DFT results

TiSn3S7Te (P3m1) by LDA => density of states within about 0.4 eV of the Fermi level 0.260 states/eV per atom
zirconium tin platinum selenide (ZrSnPt3Se10) (P3m1) by r²SCAN+D3(BJ) => density of states within about 0.4 eV of the Fermi level 0.134 states/eV per atom
barium copper gold arsenide (Ba2CuAuAs2) (C2/m), applied [010]–[100] shear of +1.5% by r2SCAN => density of states within about 0.4 eV of the Fermi level 0.139 states/eV per atom
intermetallic Ta7Pd6 (R-3m), fixed Ta7Ag6 cell by r2SCAN => density of states within about 0.4 eV of the Fermi level 0.863 states/eV per atom
SrLaCu2Ge12 (I4/mmm), +0.5% biaxial strain in the (100) plane by r2SCAN => density of states within about 0.4 eV of the Fermi level 0.385 states/eV per atom, energy relative to the unstrained cell 0.159 meV/atom, mean in-plane stress, positive in tension 0.373 GPa
intermetallic Pd2Cu5 (C2/c) by r2SCAN => density of states within about 0.4 eV of the Fermi level 0.303 states/eV per atom
TaNb5C3Te6 (Cm), fixed TaNb5C3Se6 cell by rVV10 => density of states within about 0.4 eV of the Fermi level 0.337 states/eV per atom, Poisson's ratio (Hill average) 0.301
Ir2Pd2CoNi3Si4 (Pmm2) by BEEF-vdW => density of states within about 0.4 eV of the Fermi level 0.559 states/eV per atom
titanium palladium germanide (TiPd6Ge6) (P6/mmm) by r2SCAN => density of states within about 0.4 eV of the Fermi level 0.483 states/eV per atom, spin polarisation near the Fermi level 17.65 %, largest spin moment on one atom 1.024 μB
lanthanum palladium antimonide (LaPdSb2) (P4/nmm) by HSE06 => density of states within about 0.4 eV of the Fermi level 0.459 states/eV per atom
Au4SnGeSb2 (Imma), Imma-ordered, unlike-pair fraction 62% by r2SCAN => density of states within about 0.4 eV of the Fermi level 0.410 states/eV per atom
iron silicide (Fe10Si) (C2/m), ferromagnetic (010) sheets with alternating magnetization by PBEsol (remark: doubtful: the cells may differ in a second way, such as a distortion that only some of them made, so their differences needn't come from the stated change) => density of states within about 0.4 eV of the Fermi level 1.338 states/eV per atom, largest spin moment on one atom 1.488 μB, energy relative to the ferromagnetic start 56.03 meV per Fe atom
potassium zirconium tantalum nitride (K2ZrTaN6) (P4/mmm), P4/mmm-ordered, unlike-pair fraction 33% by rMS-RPBEl => density of states within about 0.4 eV of the Fermi level 0.989 states/eV per atom
silver manganese gallium selenide (Ag2MnGaSe4) (Aem2) by PBEsol => density of states within about 0.4 eV of the Fermi level 0.355 states/eV per atom, spin polarisation near the Fermi level 61.82 %, largest spin moment on one atom 3.896 μB, energy relative to the I-4 order 17.64 meV/atom
Pt3TiTeSe7 (Cm), +0.8% biaxial strain in the (001) plane by LDA => density of states within about 0.4 eV of the Fermi level 0.263 states/eV per atom
Pt2S2SeTe (P21/m) by optB88-vdW => density of states within about 0.4 eV of the Fermi level 0.275 states/eV per atom
low-temperature monoclinic BaBiO3 (P21/c), +1% (001) biaxial strain by PBEsol => density of states within about 0.4 eV of the Fermi level 0.087 states/eV per atom, energy relative to the unstrained cell 2.036 meV/atom, mean in-plane stress, positive in tension 2.214 GPa
indium palladium bismuth antimonide (InPd4BiSb2) (P1) by LDA => density of states within about 0.4 eV of the Fermi level 0.448 states/eV per atom
ScAuAl (P-62c), +1.6% biaxial strain in the (10-10) plane, other dimensions held by AM05 => density of states within about 0.4 eV of the Fermi level 0.487 states/eV per atom
cadmium manganese silicide (CdMnSi) (P4/nmm) by LDA => density of states within about 0.4 eV of the Fermi level 0.548 states/eV per atom, largest spin moment on one atom 1.838 μB
hafnium titanium nickel germanide (Hf2TiNi4Ge4) (Immm) by PBEsol => density of states within about 0.4 eV of the Fermi level 0.450 states/eV per atom
Zr3NiLiCuAl3 (P-62c), under 6 GPa by vdW-DF2 => density of states within about 0.4 eV of the Fermi level 0.656 states/eV per atom
lutetium selenide (LuSe5) (Cmcm), under 1.5 GPa by HSE06+D3(BJ) => density of states within about 0.4 eV of the Fermi level 0.322 states/eV per atom
zirconium cobalt silicide (ZrCo6Si6) (P6/mmm) by PBEsol => density of states within about 0.4 eV of the Fermi level 0.642 states/eV per atom
strontium bismuth sulfide (Sr2Bi2S7) (Imma), under 8 GPa by PBEsol (remark: doubtful) => density of states within about 0.4 eV of the Fermi level 0.261 states/eV per atom
MnBPb (P21/m), parallel spins by HSE06 => density of states within about 0.4 eV of the Fermi level 0.344 states/eV per atom, spin polarisation near the Fermi level -4.38 %, largest spin moment on one atom 3.461 μB
niobium molybdenum titanium oxide (NbMoTi2O8) (C222) by LDA (remark: doubtful: the average over energy may be far from the value at the Fermi level itself, and can even change the other way) => density of states within about 0.4 eV of the Fermi level 0.444 states/eV per atom
intermetallic Fe3Pb4 (C2/m) by r2SCAN => density of states within about 0.4 eV of the Fermi level 0.572 states/eV per atom, largest spin moment on one atom 2.945 μB
molybdenum niobium tin sulfide (Mo2NbSnS8) (Amm2), -1.6% axial strain in the [001] direction by r²SCAN+D3(BJ) => density of states within about 0.4 eV of the Fermi level 0.364 states/eV per atom, energy relative to the unstrained cell 1.692 meV/atom, uniaxial stress, positive in tension -1.847 GPa
lead tantalum hafnium oxide (Pb3TaHf2O9) (P-3m1) by SCAN => density of states within about 0.4 eV of the Fermi level 0.308 states/eV per atom
intermetallic Mo2Ni3Au3 (Pmmn), fixed Mo2Pd3Au3 cell by r2SCAN => density of states within about 0.4 eV of the Fermi level 0.889 states/eV per atom, spin polarisation near the Fermi level 12.16 %, largest spin moment on one atom 2.023 μB
V2PdAsS4 (P312) by PBEsol => density of states within about 0.4 eV of the Fermi level 0.449 states/eV per atom